{"compound": "CdAg2SnS4", "space_group": "I-4", "method": "PBEsol", "remark": "doubtful: the gap is so narrow that the bands may be inverted", "harmonic mean of the directional hole effective masses [m_e]": 0.162}
{"compound": "TiCuZnGe", "space_group": "Pmmm, orthorhombic", "method": "optB88-vdW", "computed band-gap energy [eV]": 0.00}
{"compound": "MgAg2SiTe4", "space_group": "I-42m, tetragonal", "system": "-3% biaxial strain in the (100) plane", "method": "PBEsol", "atomic volume [Å³/atom]": 29.8}
{"compound": "BSe", "space_group": "R-3m, rhombohedral", "system": "at 1 GPa", "method": "DD-RSH-CAM", "computed band-gap energy [eV]": 2.69}
{"compound": "Gd3RbNa2S6", "space_group": "C2/m, monoclinic", "method": "r²SCAN", "harmonic mean of the directional hole effective masses [m_e]": 0.541, "isotropic shear modulus μ (Hill approximation) [GPa]": 27.73, "Hill Young's modulus E_H [GPa]": 69.11, "largest local magnetic moment (spin contribution) [μB]": 6.997, "Hill-averaged Poisson ratio": 0.246, "longitudinal sound speed in the polycrystalline material [km/s]": 4.348}
{"compound": "MgNi2Al", "space_group": "P4/mmm, tetragonal", "system": "+0.75% uniaxial strain along [110]", "method": "r²SCAN", "atomic volume [Å³/atom]": 12.8}
{"compound": "SrBi2HfO6", "space_group": "R3, rhombohedral", "method": "MACE-MPA-0 (machine-learned potential)", "frequency of the lowest Γ-point optical mode (negative values denote imaginary frequencies) [cm^-1]": 65.06}
{"compound": "ZrPt2Ni", "space_group": "P4/mmm, tetragonal", "method": "LDA", "mean density of states in a window of roughly ±0.4 eV centred on E_F [states/eV per atom]": 0.382}
{"compound": "Sr2CdO3", "space_group": "P-3m1, trigonal", "method": "LAK", "atomic volume [Å³/atom]": 16.2}
{"compound": "Mo3S3Se2Te", "space_group": "P3m1", "method": "r2SCAN+rVV10", "E_form [eV/atom]": -0.56}
{"compound": "Ruddlesden-Popper Ba2SnO4", "space_group": "I4/mmm, tetragonal", "method": "HSE06+BSE", "refractive index at 589 nm including excitonic effects": 2.134}
{"compound": "CuAu4Sn", "space_group": "C2/m", "method": "PET-OMAD-S (machine-learned potential)", "B_0 [GPa]": 125}
{"compound": "Nb4Cu", "space_group": "Fmmm, orthorhombic", "method": "HSE06", "frequency of the lowest Γ-point optical mode (negative values denote imaginary frequencies) [cm^-1]": 70.01}
{"compound": "InGa2P2Sb", "space_group": "Cm, monoclinic", "method": "LAK", "computed band-gap energy [eV]": 1.18}
{"compound": "La2Co4Bi3As", "space_group": "Amm2, orthorhombic", "method": "BLYP", "mean density of states in a window of roughly ±0.2 eV centred on E_F [states/eV per atom]": 0.896, "spin polarisation in the vicinity of the Fermi level [%]": -36.93, "largest local magnetic moment (spin contribution) [μB]": 0.940}
{"compound": "KBa2AgBr6", "space_group": "R3, rhombohedral", "method": "PBEsol", "isotropic shear modulus μ (Hill approximation) [GPa]": 4.26, "Hill Young's modulus E_H [GPa]": 11.89, "elastic constant C11 [GPa]": 28.30, "elastic constant C12 [GPa]": 20.30, "elastic constant C13 [GPa]": 16.12}